Computed values

At the one-shot HSE06 on r²SCAN+rVV10 orbitals and geometries level, a slab model of the orthorhombic Pca21 HfO2 (100) surface (free-standing, 6 cation layers) (c-polar, 1×2 surface cell (51 Å²), clean faces, 1 Be_Hf + 1 V_O, in the middle of the film) (remark: not checked against measurements; the doped film is only metastable; the k-mesh can miss a band edge) shows an ionization potential (IP) at the face with the higher vacuum level of 8.45 eV, an ionisation potential referenced to the lower of the two faces' vacuum levels of 8.29 eV, an E_vac − E_CBM at the surface with the higher vacuum level of 3.05 eV, an electron affinity of the surface with the lower vacuum level of 2.88 eV and a calculated band gap (counting any surface states) of 5.41 eV. At the r²SCAN on r²SCAN+rVV10 geometries level, intact adsorbed HNEt2 on amorphous HfO2 with 6.7 OH per nm² (coverage 0.84 per nm²) (remark: one small patch, and a learned potential made the glass) shows a vacuum level (VL) shift due to the adsorbate, referenced to the adsorbate-free surface of -0.40 eV. At the r²SCAN-D4/SMD//B3LYP-D4 with no outer waters level, the aqueous equilibrium [TiO(H2O)5]²⁺ + C6H5NO2 ⇌ [TiO(C6H5NO2)(H2O)4]²⁺ + H2O (ligand, in any protonation state: picolinate) (remark: not checked against measurements, and ωB97M-V/SMD's mean absolute error on binding constants is 9.3 log units) shows a decimal logarithm of the equilibrium constant K at 25 °C of 4.9. At the LAK on r²SCAN geometries level, a Zn atom (bonded to 4 O at 1.88 to 2.11 Å) in In-Ga-Zn oxide (amorphous, 2:1:3 metal atomic ratio) (melt-quench model no. 4, without defects) (remark: such values missed their lab check; a learned potential made the glass) shows a ⁶⁷Zn quadrupole coupling constant (C_Q) of -28.2 MHz. According to HSE06-D3(BJ)//r²SCAN+rVV10, the etch step (*Ge)2(*SiCl)GeCl → the surface without it + GeCl2(g) (GeCl2 leaving, with its neighbour's Cl) on Si0.5Ge0.5(100)-2×1 capped with one Cl per dimer atom (before the step the site Ge has bonds of 2.16 (to Cl), 2.44 and 2.45 (to Ge) and 2.47 Å (to Si), 1.22 nm² slab cell) (remark: r2SCAN+rVV10 missed its lab check on desorption; for the first to leave a perfect terrace; one random arrangement of the alloy) has a ΔE_rxn (to separated products) of 4.97 eV. At the r²SCAN level, an O atom (bonded to 1 Ga and 3 Zn; 3.37 Å from the defect) at interstitial H (charge +1; as a hydroxyl; nearest metals Ga at 2.2 Å, Ga at 2.4 Å, Zn at 2.5 Å, Zn at 2.7 Å and Zn at 2.9 Å) in amorphous Ga-Zn oxide (Ga:Zn = 1:2) (remark: such values missed their lab check; a learned potential made the glass) shows a ¹⁷O quadrupolar coupling constant C_Q of -0.92 MHz and an EFG asymmetry parameter η of 0.58. At the RPBE level, Zn diffusion along the coincidence interface of Rh(111) with Al-terminated α-Al2O3(0001) (matched at 3:1 surface cells, rotated by 30°, Al2O3 strained by -2.2% and -2.2%) (remark: the same calculation in r2SCAN missed its lab check; an idealized interface; the cell's two interfaces act on each other across the thin layer) shows an E_seg relative to the most stable bulk Rh site (negative = bound) of -0.25 eV. At the PBE0-D3(BJ)/SMD//B3LYP-D4 with no outer waters level, the reduction [WOCl(OH)3(H2O)]⁻ + H⁺ + e⁻ = [WCl(OH)4(H2O)]⁻ in aqueous solution (remark: the same calculation in ωB97M-V/SMD missed its lab check; the method's mean absolute error on like measurements is 0.38 V) shows a standard reduction potential vs. SHE of -0.92 V. At the r²SCAN level, the vacancy–P complex (V(In)–P(In)) in zinc blende indium(III) phosphide [F-43m, no. 216] (defect charge -1, Cs point symmetry) (remark: further local modes may be missing) shows a shortest P–P bond length at the defect (64-site supercell, single k-point) of 2.189 Å and a net integrated spin magnetization of 0 μ_B. According to rev-vdW-DF2, the elementary step (CH3)2NNH2(ad) → CH3N(CH2)NH2(ad) + H(ad) on acac-modified Rh(111) (ligand density 1.9 nm⁻²) (1.57 nm² cell, acac: acetylacetonate) (remark: this method missed its lab check on clean surfaces' barriers; the barrier may be too high, as the path starts above the reactants' lowest state; any barrier to entering the layer is left out) has an energy of the activated complex relative to the reactant in the gas phase of -0.97 eV. At the transition-state theory on r²SCAN+rVV10 level, the reaction H* + H* → H2(g) (recombinative desorption) at two bonded surface atoms (C-H and C-H) on H-covered (110) surface of diamond (A = 1.07 nm² per surface cell) (remark: this method missed its lab check on barriers; a spin crossing wasn't calculated; its electronic state is in doubt; the saddle may be that of another motion) shows a log10(k/s⁻¹) at 700 °C of -4.6, a log10(k/s⁻¹) at 900 °C of -1.1 and a log10(k/s⁻¹) at 1100 °C of 1.3. At the rev-vdW-DF2 level, the surface reaction SiH3N(CH3)2* → SiH2N(CH3)2* + H* on CsCl-type RuSi (110), Ru/Si-terminated, carrying 12.3 F per nm² beforehand (in-plane cell area 0.97 nm²) (remark: the layer has a lower arrangement that the search missed; the surface itself rearranges; counts from the reactant's rearranged layer; may include a further rebuilding of the surface) shows a TS Si···H distance (bond cleavage) of 2.91 Å, an imaginary frequency of the transition state (magnitude, rigid slab) of 545 1/cm, a net adsorbate charge at the transition state from Bader analysis of 0.32 e and a ZPE difference between transition state and initial state of -0.05 eV.